Relaxed structures from a DFT study of interstitial H near the interface of Al2O3 on 4H-SiC(0001)

They can include metastable forms and reference structures, such as a clean host or a free molecule. Learned potentials proposed many of the starting structures, and made any amorphous part.

A periodic cell (Al50C75H5O81Si75, net moment 1 μB), relaxed in r2SCAN:
286
Lattice="11.0974 0 0 -0.4268 11.0892 0 0.2194 0.2714 24.2736" pbc="T T T"
C 8.171 0.787 0.122
C 4.277 4.451 0.147
C 10.313 3.073 0.22
C 7.312 3.741 0.207
C 6.476 6.648 0.224
C 0.427 8.201 0.207
C 5.577 9.615 0.18
C 0.045 0.079 0.292
C 5.182 1.494 0.288
C 2.179 2.325 0.347
C 3.418 7.508 0.28
C 8.666 8.904 0.261
C 2.579 10.471 0.287
C 1.278 5.232 0.376
C 9.45 5.973 0.426
Si 6.481 0.25 0.802
Si 8.596 2.512 0.79
Si 5.605 3.258 0.83
Si 4.73 6.189 0.765
Si 6.881 8.391 0.792
Si 0.436 1.829 0.881
Si 7.722 5.442 0.901
Si 1.692 7.01 0.869
Si 3.913 9.202 0.903
Si 0.865 9.89 0.885
Si 8.989 10.672 0.857
Si 3.486 1.078 0.98
Si 2.624 4.043 1.003
Si 9.905 7.692 0.989
Si 10.693 4.733 1.053
H 3.926 2.876 1.56
C 6.46 0.288 2.725
C 8.593 2.514 2.725
C 4.724 6.218 2.707
C 6.897 8.431 2.715
C 3.46 1.033 2.836
C 0.483 1.798 2.777
C 5.62 3.267 2.762
C 7.723 5.467 2.788
C 1.738 6.966 2.777
C 9.872 7.7 2.843
C 3.882 9.195 2.777
C 0.902 9.918 2.778
C 9.013 10.66 2.757
C 2.587 4.036 2.863
C 10.703 4.736 2.884
Si 1.744 0.548 3.421
Si 9.861 1.295 3.395
Si 6.891 2.016 3.37
Si 3.9 2.782 3.425
Si 8.984 4.229 3.434
Si 6.012 4.996 3.392
Si 3.034 5.761 3.421
Si 8.151 7.198 3.409
Si 5.176 7.94 3.361
Si 2.177 8.687 3.413
Si 10.289 9.434 3.421
Si 7.307 10.154 3.379
Si 4.336 10.899 3.416
Si 0.892 3.507 3.467
Si 0.05 6.473 3.463
C 1.75 0.552 5.31
C 9.862 1.297 5.297
C 6.876 2.023 5.279
C 3.894 2.774 5.318
C 0.901 3.505 5.341
C 8.998 4.241 5.321
C 6.012 4.994 5.291
C 3.038 5.741 5.314
C 0.05 6.467 5.34
C 8.151 7.206 5.303
C 5.17 7.944 5.273
C 2.181 8.684 5.308
C 10.291 9.434 5.309
C 7.303 10.157 5.282
C 4.321 10.901 5.304
Si 6.454 0.299 5.919
Si 3.463 1.045 5.928
Si 0.472 1.779 5.943
Si 8.573 2.518 5.932
Si 5.605 3.266 5.922
Si 2.614 4.008 5.941
Si 7.721 5.483 5.93
Si 4.744 6.227 5.931
Si 9.859 7.706 5.934
Si 6.872 8.437 5.923
Si 3.892 9.175 5.927
Si 0.902 9.914 5.937
Si 9.006 10.66 5.923
Si 10.711 4.738 5.951
Si 1.757 6.962 5.951
C 6.443 0.297 7.805
C 3.462 1.046 7.813
C 0.477 1.777 7.826
C 8.57 2.52 7.821
C 5.609 3.271 7.811
C 2.614 4.004 7.827
C 10.714 4.737 7.833
C 7.732 5.489 7.812
C 4.746 6.226 7.821
C 1.757 6.953 7.835
C 9.861 7.709 7.811
C 6.868 8.438 7.813
C 3.887 9.176 7.823
C 0.906 9.906 7.821
C 9.004 10.661 7.809
Si 8.138 0.791 8.446
Si 5.174 1.542 8.431
Si 10.281 3.004 8.446
Si 4.325 4.498 8.447
Si 8.574 8.934 8.447
Si 10.72 11.134 8.443
Si 2.19 2.278 8.453
Si 7.31 3.779 8.462
Si 1.328 5.226 8.465
Si 9.436 5.989 8.453
Si 6.457 6.711 8.465
Si 3.463 7.452 8.463
Si 0.471 8.18 8.459
Si 5.594 9.664 8.466
Si 2.608 10.415 8.458
C 8.116 0.786 10.342
C 5.174 1.555 10.304
C 10.268 2.991 10.328
C 4.325 4.492 10.343
C 9.454 6.005 10.324
C 8.569 8.942 10.326
C 10.724 11.121 10.327
C 2.196 2.284 10.364
C 7.319 3.8 10.379
C 1.327 5.209 10.37
C 6.463 6.706 10.353
C 3.453 7.446 10.362
C 0.479 8.167 10.354
C 5.582 9.658 10.374
C 2.607 10.427 10.364
Si 0.472 1.766 10.912
Si 8.551 2.507 10.906
Si 5.618 3.271 10.931
Si 8.993 10.66 10.918
Si 6.402 0.299 10.987
Si 3.486 1.069 10.966
Si 2.621 4.007 10.955
Si 10.689 4.732 10.951
Si 7.784 5.544 11.044
Si 4.76 6.222 10.958
Si 1.748 6.923 10.975
Si 9.854 7.727 10.971
Si 6.87 8.426 11.008
Si 3.874 9.168 10.968
Si 0.904 9.887 10.96
H 0.503 1.718 12.388
H 4.727 6.192 12.45
O 10.586 4.679 12.536
O 6.178 0.353 12.619
O 3.629 1.159 12.644
O 8.428 2.448 12.568
O 5.604 3.201 12.604
O 2.769 4.023 12.637
O 1.828 6.877 12.64
O 9.744 7.905 12.625
O 6.907 8.291 12.608
O 3.751 9.26 12.622
O 0.884 9.692 12.606
O 9.069 10.744 12.553
O 8.007 5.703 12.678
Al 4.246 10.835 13.484
Al 4.006 2.912 13.57
Al 8.114 7.439 13.567
Al 9.349 4.133 13.663
Al 2.003 8.497 13.684
Al 10.165 9.45 13.698
Al 9.563 1.065 13.755
Al 6.901 2.372 13.759
Al 2.548 5.44 13.932
O 10.32 2.643 14.139
O 10.485 11.142 14.411
O 7.96 1.04 14.612
O 5.136 1.959 14.643
O 7.733 3.782 14.598
O 8.695 8.925 14.624
O 2.712 10.161 14.605
O 3.931 4.41 14.734
O 2.873 7.103 14.734
O 0.465 8.767 14.781
O 2.037 1.712 14.877
Al 1.099 11.085 14.873
O 1.26 4.576 14.963
Al 0.701 2.828 15.056
O 9.756 5.255 15.053
O 5.153 10.467 15.138
O 7.613 6.836 15.244
Al 7.933 5.151 15.732
Al 6.683 11.19 15.783
Al 0.13 5.515 15.981
Al 3.822 9.629 16.07
Al 8.141 8.397 16.226
Al 4.737 1.397 16.254
Al 4.438 4.416 16.42
Al 2.837 7.18 16.493
O 10.954 2.407 16.633
O 0.973 6.907 16.639
Al 0.369 8.634 16.607
O 0.586 10.698 16.616
O 6.229 4.401 16.76
O 4.53 8.016 16.826
O 6.397 1.394 16.898
O 2.31 8.901 16.855
O 7.362 10.025 16.905
O 3.47 11.137 17.027
O 4.051 2.796 17.14
O 9.698 8.473 17.155
O 8.88 5.075 17.319
O 3.25 5.551 17.27
Al 0.229 0.962 17.563
O 0.338 4.72 17.637
Al 6.847 2.962 17.692
O 7.287 7.456 17.72
Al 10.032 3.584 17.751
Al 1.918 10.463 17.857
O 8.525 2.635 18.087
Al 5.623 7.788 18.208
O 1.842 1.122 18.376
Al 1.871 5.188 18.412
Al 8.639 6.487 18.362
O 9.654 11.235 18.543
Al 3.277 2.135 18.582
O 0.575 9.083 18.618
Al 7.115 10.321 18.688
O 5.537 9.491 18.891
Al 9.894 9.086 18.981
O 10.629 2.627 19.232
O 2.375 3.576 19.205
Al 9.146 1.472 19.401
O 6.157 3.467 19.357
O 9.82 7.248 19.423
O 2.686 10.019 19.356
O 4.598 1.198 19.476
O 5.354 6.467 19.516
O 7.363 0.822 19.556
O 8.18 9.308 19.614
O 1.686 6.453 19.681
Al 4.302 10.479 19.675
O 8.13 5.516 19.766
Al 1.777 8.433 19.831
Al 6.47 5.123 19.943
Al 1.01 2.846 20.11
Al 5.923 2.051 20.45
O 3.38 8.143 20.602
Al 9.43 6.293 20.924
O 10.201 9.707 20.947
O 1.515 1.37 21.037
Al 4.42 6.901 21.06
O 9.616 1.169 21.2
O 0.676 4.189 21.186
Al 1.5 5.824 21.426
Al 8.513 9.19 21.41
O 4.511 10.338 21.44
Al 11.153 0.267 21.486
O 1.362 9.096 21.52
O 4.421 2.562 21.602
O 3.414 5.478 21.593
O 11.018 6.852 21.736
O 8.277 7.4 21.713
O 7.206 2.345 21.789
O 6.443 5.15 21.782
O 5.725 7.886 21.855
O 9.25 4.696 22.013
Al 3.021 9.339 22.043
O 7.267 10.367 21.969
Al 2.984 1.441 22.119
Al 8.261 0.948 22.382
Al 7.658 3.962 22.515
Al -0.008 8.529 22.531
Al 5.752 9.605 22.488
Al 3.929 4.07 22.603
Al 6.879 6.789 22.57
Al 10.842 4.206 22.734
O 2.749 10.965 23.034
O 0.379 0.35 23.142
O 3.512 8.044 23.124
O 9.362 9.149 23.119
O 2.583 2.824 23.157
O 1.225 5.263 23.22
H 5.384 1.745 23.469
H 9.722 6.292 23.612

A periodic cell (Al50C75H5O81Si75, net moment 1 μB), relaxed in r2SCAN:
286
Lattice="11.0974 0 0 -0.4268 11.0892 0 0.2194 0.2714 24.2736" pbc="T T T"
C 8.171 0.777 0.127
C 4.256 4.34 0.107
C 10.316 3.051 0.223
C 7.304 3.72 0.21
C 6.509 6.633 0.162
C 3.405 7.485 0.161
C 0.427 8.176 0.204
C 5.58 9.61 0.163
C 0.048 0.06 0.29
C 5.169 1.486 0.319
C 8.664 8.886 0.26
C 2.58 10.44 0.278
C 2.199 2.303 0.374
C 1.28 5.202 0.37
C 9.446 5.95 0.432
Si 6.479 0.241 0.805
Si 8.596 2.498 0.796
Si 5.603 3.241 0.835
Si 1.699 6.978 0.847
Si 6.872 8.37 0.775
Si 0.446 1.81 0.886
Si 7.711 5.421 0.895
Si 3.925 9.16 0.871
Si 0.864 9.865 0.88
Si 8.99 10.656 0.855
Si 3.483 1.04 0.976
Si 2.629 4.029 0.992
Si 9.901 7.671 0.986
Si 10.693 4.712 1.052
H 4.722 6.212 1.871
C 6.462 0.273 2.727
C 8.591 2.5 2.731
C 6.891 8.411 2.712
C 3.464 1.035 2.823
C 0.482 1.778 2.781
C 5.593 3.255 2.751
C 2.616 4.006 2.845
C 7.717 5.449 2.791
C 1.753 6.94 2.767
C 9.872 7.682 2.843
C 3.885 9.167 2.76
C 0.908 9.899 2.775
C 9.016 10.644 2.756
C 10.711 4.717 2.884
C 4.734 6.21 2.959
Si 1.748 0.533 3.419
Si 9.86 1.28 3.398
Si 6.883 2.006 3.368
Si 3.907 2.767 3.439
Si 8.989 4.214 3.435
Si 6.033 4.954 3.448
Si 8.149 7.181 3.412
Si 5.188 7.957 3.422
Si 2.182 8.665 3.41
Si 10.292 9.417 3.42
Si 7.311 10.138 3.378
Si 4.334 10.883 3.405
Si 0.903 3.487 3.461
Si 3.012 5.728 3.476
Si 0.054 6.457 3.458
C 1.754 0.535 5.309
C 9.864 1.282 5.3
C 6.876 2.009 5.28
C 3.897 2.759 5.325
C 0.908 3.489 5.339
C 9.003 4.227 5.324
C 6.025 4.967 5.332
C 0.054 6.454 5.338
C 8.15 7.191 5.309
C 5.176 7.945 5.316
C 2.187 8.665 5.31
C 10.294 9.419 5.309
C 7.307 10.141 5.284
C 4.319 10.885 5.298
C 3.026 5.718 5.352
Si 6.454 0.283 5.918
Si 3.464 1.028 5.932
Si 0.475 1.763 5.943
Si 8.575 2.503 5.934
Si 5.609 3.244 5.943
Si 7.73 5.467 5.948
Si 9.861 7.692 5.936
Si 6.879 8.427 5.943
Si 3.891 9.166 5.944
Si 0.906 9.898 5.938
Si 9.009 10.645 5.926
Si 2.613 3.987 5.961
Si 10.717 4.723 5.952
Si 4.747 6.212 5.95
Si 1.754 6.948 5.967
C 6.444 0.282 7.807
C 3.464 1.03 7.817
C 0.48 1.763 7.827
C 8.571 2.506 7.824
C 5.61 3.252 7.826
C 2.615 3.986 7.841
C 10.718 4.724 7.835
C 7.738 5.476 7.826
C 4.748 6.212 7.837
C 1.757 6.941 7.847
C 9.864 7.695 7.815
C 6.874 8.425 7.828
C 3.886 9.165 7.836
C 0.908 9.893 7.824
C 9.006 10.647 7.812
Si 8.139 0.776 8.448
Si 5.176 1.525 8.44
Si 10.283 2.99 8.448
Si 10.722 11.121 8.445
Si 2.191 2.261 8.461
Si 7.313 3.765 8.47
Si 4.327 4.482 8.46
Si 1.33 5.212 8.473
Si 9.442 5.976 8.46
Si 6.461 6.697 8.477
Si 3.464 7.44 8.475
Si 0.472 8.168 8.467
Si 8.579 8.921 8.456
Si 5.596 9.651 8.475
Si 2.608 10.402 8.467
C 8.117 0.772 10.344
C 5.175 1.54 10.311
C 10.27 2.978 10.33
C 9.458 5.994 10.33
C 8.573 8.929 10.333
C 10.725 11.108 10.329
C 2.197 2.269 10.37
C 7.321 3.788 10.384
C 4.327 4.478 10.353
C 1.33 5.197 10.375
C 6.466 6.692 10.363
C 3.455 7.434 10.372
C 0.482 8.156 10.361
C 5.584 9.645 10.381
C 2.608 10.415 10.371
Si 0.473 1.753 10.917
Si 8.552 2.494 10.909
Si 5.62 3.257 10.938
Si 8.995 10.649 10.922
Si 6.404 0.285 10.995
Si 3.487 1.056 10.973
Si 2.622 3.994 10.962
Si 10.693 4.72 10.954
Si 4.762 6.209 10.968
Si 1.75 6.911 10.983
Si 9.858 7.715 10.979
Si 6.873 8.414 11.015
Si 3.875 9.157 10.977
Si 0.905 9.876 10.966
Si 7.789 5.53 11.05
H 0.501 1.704 12.391
O 10.594 4.672 12.537
H 4.727 6.182 12.46
O 6.178 0.337 12.625
O 3.63 1.148 12.65
O 8.427 2.436 12.569
O 5.604 3.191 12.609
O 2.767 4.012 12.642
O 1.832 6.867 12.648
O 9.749 7.896 12.632
O 6.91 8.278 12.614
O 3.75 9.25 12.63
O 0.886 9.684 12.611
O 9.07 10.737 12.556
O 8.017 5.689 12.684
Al 4.247 10.827 13.493
Al 4.001 2.903 13.578
Al 8.12 7.434 13.575
Al 9.349 4.14 13.663
Al 2.008 8.495 13.692
Al 10.169 9.447 13.706
Al 9.565 1.065 13.755
Al 6.904 2.371 13.765
Al 2.552 5.441 13.935
O 10.32 2.645 14.133
O 10.491 11.143 14.409
O 7.962 1.039 14.613
O 5.137 1.952 14.645
O 7.736 3.78 14.599
O 8.697 8.92 14.627
O 2.715 10.161 14.613
O 3.935 4.412 14.73
O 2.88 7.106 14.74
O 0.467 8.764 14.786
O 2.043 1.721 14.868
Al 1.104 11.093 14.875
Al 0.703 2.834 15.048
O 1.262 4.581 14.961
O 9.757 5.266 15.044
O 5.155 10.462 15.146
O 7.606 6.835 15.246
Al 7.928 5.152 15.732
Al 6.686 11.19 15.783
Al 0.131 5.521 15.978
Al 3.828 9.625 16.084
Al 8.134 8.397 16.229
Al 4.741 1.395 16.258
Al 4.443 4.422 16.416
Al 2.844 7.182 16.5
O 10.953 2.412 16.621
O 0.978 6.908 16.642
Al 0.37 8.633 16.612
O 0.588 10.707 16.615
O 6.233 4.404 16.756
O 4.529 8.013 16.848
O 6.401 1.395 16.897
O 2.313 8.904 16.865
O 7.371 10.029 16.899
O 3.472 11.137 17.035
O 4.05 2.801 17.126
O 9.695 8.47 17.152
O 8.885 5.08 17.308
O 3.254 5.551 17.268
Al 0.226 0.972 17.56
O 0.34 4.721 17.63
Al 6.847 2.966 17.691
Al 10.031 3.59 17.739
O 7.278 7.455 17.728
Al 1.911 10.471 17.862
O 8.526 2.641 18.079
Al 5.614 7.784 18.249
O 1.84 1.137 18.37
Al 1.871 5.191 18.405
Al 8.644 6.493 18.352
O 9.652 11.24 18.538
Al 3.279 2.149 18.57
O 0.576 9.088 18.606
Al 7.12 10.33 18.678
O 5.539 9.511 18.876
Al 9.894 9.086 18.976
O 10.633 2.626 19.212
O 2.376 3.582 19.2
O 4.611 1.22 19.436
Al 9.148 1.481 19.393
O 6.161 3.473 19.353
O 9.835 7.247 19.407
O 2.673 10.049 19.375
O 7.367 0.831 19.55
O 5.359 6.481 19.572
O 8.179 9.312 19.603
Al 4.303 10.508 19.635
O 8.148 5.507 19.749
O 1.67 6.454 19.67
Al 1.78 8.414 19.808
Al 6.478 5.133 19.936
Al 1.011 2.836 20.093
Al 5.929 2.049 20.438
O 3.403 8.15 20.55
Al 9.448 6.283 20.904
O 10.19 9.718 20.939
O 1.507 1.36 21.025
O 9.628 1.198 21.198
O 0.67 4.171 21.177
Al 4.41 6.93 21.179
Al 1.488 5.808 21.412
Al 8.51 9.201 21.397
O 4.51 10.403 21.408
Al 11.149 0.269 21.48
O 1.346 9.096 21.48
O 4.394 2.531 21.584
O 3.364 5.45 21.579
O 11.026 6.842 21.731
O 8.308 7.411 21.666
O 7.2 2.35 21.792
O 6.495 5.153 21.759
O 5.782 8.009 21.799
Al 3.008 9.399 21.948
O 9.261 4.689 22.014
O 7.292 10.41 21.959
Al 2.965 1.421 22.113
Al 8.277 0.977 22.383
Al 7.665 3.969 22.513
Al 6.894 6.828 22.489
Al -0.004 8.52 22.519
Al 5.765 9.683 22.457
Al 3.873 4.015 22.563
Al 10.844 4.178 22.73
O 3.409 8.092 23.025
O 2.741 10.956 23.026
O 0.379 0.336 23.137
O 9.359 9.135 23.116
O 2.554 2.785 23.165
O 1.217 5.237 23.217
H 5.364 1.76 23.497
H 9.713 6.268 23.617
Si 4.942 6.395 24.21

A periodic cell (Al50C75H5O81Si75, net moment 1 μB), relaxed in r2SCAN:
286
Lattice="11.0974 0 0 -0.4268 11.0892 0 0.2194 0.2714 24.2736" pbc="T T T"
C 8.17 0.784 0.12
C 4.306 4.409 0.143
C 10.317 3.065 0.217
C 7.314 3.733 0.211
C 6.479 6.647 0.221
C 0.423 8.208 0.2
C 5.578 9.616 0.178
C 0.051 0.086 0.293
C 5.171 1.5 0.314
C 1.257 5.234 0.335
C 3.418 7.522 0.251
C 8.667 8.905 0.259
C 2.578 10.474 0.283
C 2.209 2.342 0.38
C 9.45 5.97 0.424
Si 6.479 0.251 0.804
Si 8.6 2.506 0.79
Si 5.61 3.252 0.835
Si 4.727 6.17 0.764
Si 6.884 8.389 0.79
Si 0.456 1.836 0.885
Si 7.722 5.439 0.9
Si 1.687 7.009 0.851
Si 3.918 9.209 0.903
Si 0.864 9.891 0.881
Si 8.993 10.673 0.855
Si 3.485 1.071 0.983
Si 2.648 4.085 1.008
Si 10.687 4.724 1.048
Si 9.905 7.691 0.985
H 3.047 5.765 1.453
C 6.465 0.284 2.725
C 8.596 2.509 2.725
C 5.599 3.257 2.748
C 4.756 6.217 2.727
C 6.902 8.429 2.713
C 3.469 1.044 2.827
C 0.484 1.791 2.779
C 7.732 5.459 2.788
C 1.732 6.966 2.781
C 9.874 7.696 2.84
C 3.886 9.191 2.776
C 0.909 9.916 2.775
C 9.018 10.656 2.755
C 2.612 3.992 2.868
C 10.716 4.728 2.879
Si 1.751 0.548 3.418
Si 9.864 1.291 3.395
Si 6.888 2.016 3.365
Si 3.911 2.772 3.44
Si 8.994 4.222 3.431
Si 6.022 4.98 3.394
Si 3.042 5.743 3.411
Si 8.154 7.193 3.407
Si 5.186 7.941 3.364
Si 2.18 8.685 3.412
Si 10.294 9.43 3.418
Si 7.313 10.152 3.378
Si 4.34 10.899 3.413
Si 0.905 3.495 3.465
Si 0.05 6.467 3.462
C 1.758 0.547 5.308
C 9.868 1.291 5.296
C 6.881 2.02 5.277
C 3.903 2.767 5.323
C 0.908 3.5 5.34
C 9.005 4.235 5.319
C 6.02 4.984 5.293
C 3.042 5.734 5.312
C 0.054 6.461 5.338
C 8.155 7.201 5.301
C 5.175 7.941 5.275
C 2.187 8.679 5.306
C 10.297 9.429 5.306
C 7.309 10.152 5.28
C 4.325 10.896 5.301
Si 6.459 0.295 5.916
Si 3.468 1.038 5.93
Si 0.478 1.774 5.941
Si 8.579 2.513 5.93
Si 5.613 3.26 5.925
Si 2.62 4.003 5.941
Si 10.717 4.732 5.95
Si 7.727 5.477 5.928
Si 4.749 6.22 5.927
Si 1.763 6.955 5.947
Si 9.864 7.701 5.932
Si 6.877 8.432 5.923
Si 3.898 9.17 5.926
Si 0.908 9.909 5.934
Si 9.011 10.655 5.922
C 6.448 0.292 7.803
C 3.467 1.04 7.813
C 0.483 1.772 7.824
C 8.575 2.515 7.819
C 5.615 3.265 7.813
C 2.619 3.998 7.827
C 10.719 4.732 7.832
C 7.738 5.483 7.811
C 4.751 6.221 7.819
C 1.762 6.947 7.832
C 9.866 7.703 7.809
C 6.873 8.432 7.812
C 3.892 9.171 7.822
C 0.911 9.901 7.819
C 9.009 10.656 7.808
Si 8.143 0.786 8.444
Si 5.18 1.536 8.431
Si 10.286 2.998 8.444
Si 4.33 4.493 8.446
Si 8.579 8.929 8.445
Si 10.725 11.129 8.441
Si 2.195 2.272 8.452
Si 7.315 3.774 8.461
Si 1.333 5.221 8.463
Si 9.442 5.984 8.451
Si 6.462 6.706 8.463
Si 3.468 7.446 8.461
Si 0.476 8.174 8.456
Si 5.599 9.659 8.465
Si 2.613 10.409 8.457
C 8.121 0.78 10.34
C 5.179 1.549 10.303
C 10.273 2.985 10.326
C 4.33 4.487 10.342
C 9.459 6 10.322
C 8.574 8.936 10.324
C 10.729 11.115 10.325
C 2.2 2.278 10.362
C 7.324 3.795 10.377
C 1.332 5.204 10.368
C 6.468 6.701 10.351
C 3.458 7.441 10.361
C 0.484 8.162 10.351
C 5.587 9.653 10.373
C 2.611 10.421 10.363
Si 0.477 1.76 10.911
Si 8.555 2.501 10.904
Si 5.623 3.265 10.93
Si 10.694 4.727 10.949
Si 8.998 10.655 10.916
Si 6.407 0.293 10.986
Si 3.49 1.064 10.964
Si 2.626 4.002 10.953
Si 7.789 5.538 11.042
Si 4.765 6.217 10.956
Si 1.753 6.918 10.973
Si 9.859 7.721 10.969
Si 6.875 8.421 11.006
Si 3.879 9.163 10.967
Si 0.908 9.881 10.958
H 0.508 1.713 12.386
H 4.731 6.189 12.448
O 10.591 4.674 12.534
O 6.183 0.348 12.618
O 3.632 1.154 12.643
O 8.432 2.443 12.566
O 5.608 3.197 12.602
O 2.773 4.018 12.635
O 1.832 6.871 12.638
O 9.749 7.899 12.623
O 6.912 8.285 12.605
O 3.755 9.255 12.621
O 0.887 9.686 12.604
O 9.073 10.739 12.551
O 8.013 5.696 12.676
Al 4.25 10.831 13.482
Al 4.009 2.907 13.568
Al 8.119 7.433 13.565
Al 9.351 4.129 13.659
Al 2.006 8.492 13.682
Al 10.169 9.445 13.696
Al 9.567 1.06 13.753
Al 6.905 2.367 13.757
Al 2.551 5.436 13.929
O 10.323 2.639 14.134
O 10.49 11.137 14.408
O 7.964 1.035 14.61
O 5.139 1.954 14.64
O 7.736 3.777 14.596
O 8.699 8.92 14.621
O 2.714 10.156 14.604
O 3.935 4.406 14.73
O 2.876 7.098 14.732
O 0.468 8.76 14.78
O 2.042 1.71 14.874
Al 1.103 11.083 14.873
O 1.263 4.572 14.96
O 9.759 5.251 15.049
Al 0.704 2.824 15.051
O 5.155 10.464 15.137
O 7.616 6.831 15.241
Al 7.935 5.146 15.729
Al 6.687 11.186 15.78
Al 0.133 5.51 15.977
Al 3.824 9.624 16.067
Al 8.144 8.392 16.222
Al 4.741 1.391 16.251
Al 4.442 4.412 16.416
Al 2.841 7.176 16.49
O 10.955 2.401 16.627
O 0.976 6.901 16.639
Al 0.371 8.629 16.605
O 0.589 10.696 16.615
O 6.232 4.397 16.758
O 4.532 8.012 16.822
O 6.4 1.389 16.896
O 2.312 8.896 16.854
O 7.365 10.02 16.901
O 3.471 11.133 17.026
O 4.054 2.792 17.134
O 9.701 8.468 17.151
O 8.882 5.07 17.316
O 3.254 5.547 17.266
Al 0.23 0.959 17.564
O 0.34 4.713 17.632
Al 6.847 2.957 17.69
Al 10.033 3.578 17.745
O 7.289 7.451 17.716
Al 1.919 10.459 17.856
O 8.526 2.631 18.085
Al 5.626 7.782 18.203
O 1.844 1.119 18.377
Al 1.873 5.183 18.404
Al 8.642 6.483 18.358
O 9.654 11.225 18.54
Al 3.281 2.132 18.577
O 0.577 9.08 18.616
Al 7.118 10.316 18.684
O 5.539 9.486 18.884
Al 9.894 9.084 18.977
O 10.633 2.612 19.22
O 2.379 3.573 19.199
Al 9.145 1.465 19.397
O 6.16 3.463 19.355
O 9.821 7.246 19.419
O 2.688 10.016 19.355
O 4.602 1.196 19.466
O 5.355 6.46 19.51
O 7.365 0.815 19.552
O 8.181 9.302 19.612
O 1.687 6.446 19.674
Al 4.306 10.479 19.665
O 8.133 5.513 19.762
Al 1.777 8.427 19.827
Al 6.473 5.118 19.94
Al 1.013 2.838 20.098
Al 5.919 2.048 20.45
O 3.379 8.137 20.595
Al 9.43 6.29 20.921
O 10.2 9.707 20.947
O 1.514 1.372 21.038
Al 4.421 6.895 21.051
O 9.614 1.169 21.199
O 0.667 4.18 21.171
Al 1.492 5.814 21.414
Al 8.511 9.187 21.408
O 4.515 10.337 21.429
Al 11.152 0.268 21.487
O 1.363 9.097 21.514
O 4.416 2.556 21.596
O 3.412 5.479 21.603
O 11.02 6.854 21.727
O 8.279 7.397 21.711
O 7.2 2.339 21.791
O 6.444 5.147 21.778
O 5.726 7.879 21.848
O 9.245 4.688 22.011
Al 3.022 9.351 22.023
O 7.264 10.362 21.966
Al 2.977 1.45 22.127
Al 8.257 0.943 22.381
Al 7.652 3.957 22.518
Al -0.01 8.532 22.524
Al 5.748 9.598 22.485
Al 3.941 4.064 22.607
Al 6.88 6.786 22.568
Al 10.834 4.182 22.721
O 2.754 10.968 23.031
O 0.386 0.358 23.141
O 3.532 8.076 23.115
O 9.361 9.152 23.116
O 2.599 2.828 23.177
O 1.2 5.252 23.201
H 5.362 1.764 23.494
H 9.725 6.286 23.61
